DFT results

## an extra F atom in amorphous Hf41Si11N48, in one cell, at the most stable site, with nearby atoms Hf 2.07, Hf 2.18, N 2.77 Å away
r2SCAN results
remark: a most stable site has a host atom moved to another place, and a lower one may have been missed; a learned potential made the glass
fluorine vibrational wavenumber in the fixed host (lowest of three modes): 160 1/cm
middle of the three F normal-mode frequencies in a rigid host: 214 1/cm
F vib. freq. (highest of 3, fixed host): 451 1/cm

## Sr/Ti co-substituted wurtzite GaN with cation-site fractions of 25% Sr and 25% Ti, stress-free, Ga₂₄Sr₁₂Ti₁₂N₄₈ SQS supercell, one configuration
PBEsol results
remark: not checked against measurements
low-frequency dielectric constant for E ⊥ c, clamped cell: 13.92
static dielectric constant parallel to c at constant strain, ε_∥^S: 16.24

## H-decorated O vacancy near the interface of amorphous HfO₂ on amorphous InGaZnO₄, at a depth of 6.3 Å in amorphous InGaZnO₄ from interface 1
r2SCAN results
remark: one site in one model; the passivant doesn't stay bonded at the defect; its depth differs with its charge; not checked against measurements
binding energy of H relative to a free H atom (positive if bound), charge state +1 before and after binding: 3.70 eV

## breakup of surface-bound HfNF into an adsorbed HfN fragment and one fluorine adatom on the hafnium/nitrogen-terminated (100) face of HfN
rev-vdW-DF2 results
remark: this method puts whole depositions too far uphill
reaction energy E_rxn, non-interacting separate adsorbates: 0.40 eV

## (2×1) Si(100) with one hydrogen atom chemisorbed on each atom of the surface dimers, etch step (*Si)2(*SiH)Si• + HF(g) → (*Si)2(*SiH)SiF + H(g) (the dangling bond taking F from HF), supercell cross-section 1.18 nm²
HSE06-D3(BJ)//r²SCAN+rVV10 results
remark: its k-points omit Γ, so the gap may be too wide
calculated gap between the highest occupied and lowest unoccupied levels of the thin slab before reaction, including surface states: 1.47 eV
vacuum-aligned HOMO level of the starting slab: -5.30 eV
E_LUMO − E_vac of the slab before reaction: -3.83 eV
calculated post-step slab gap (thin slab, incl. surface states, free of gaseous products): 2.09 eV
vacuum-referenced energy of the slab's highest occupied state after reaction and desorption of any volatile product: -5.70 eV
vacuum-referenced energy of the slab's lowest unoccupied state after reaction and desorption of any volatile product: -3.61 eV

## Al on the Mo site at the coincidence interface between tetragonal MoSi₂(110) and N-terminated TiN(111), one solute per 0.71 nm² of interface, lattice-matched at 4:9 surface cells with a 0.1° twist, mismatch strain of 0.9% and 0.6% taken up by TiN
RPBE results
remark: the same calculation in r2SCAN missed its lab check; an idealized interface, with no sites tried inside the TiN; a lower, rearranged form isn't counted; the fracture surfaces are metastable
Rice-Wang change in work of separation per solute atom, solute on the MoSi₂ fracture surface (negative if embrittling): -1.11 eV

## As₂Se₃ glass, one CO molecule, at the migration bottleneck of one glass model, centred 1.31 Å from the nearest atom before gas insertion, tightest contact 2.96 Å from guest O to host As
r²SCAN+rVV10 results
remark: a learned potential made the glass; a lower path may be missing
length of the jump through the saddle point: 2.6 Å
net displacement of the most displaced host atom in the barrier-crossing event: 2.1 Å
single-hop migration barrier from the shallower site (coarser settings): 0.01 eV
ΔE‡ for that one hop from the deeper to the shallower site (coarser settings): 0.68 eV

## Si–Si bond rupture in aqueous medium with HF₂⁻ as the etching species (silicon represented by the cluster SiH₂(SiH₃)–SiH₃), 6 additional explicit water molecules, 1 M etchant, direct pathway without an adduct, not the lowest path found
ωB97M-V/C-PCM//B3LYP-D4 results
remark: this method missed its lab check; rough, as a constrained structure stands in for a saddle
Gibbs free energy barrier at 25 °C (largest rise from the reactants or any preceding minimum): 112.4 kJ/mol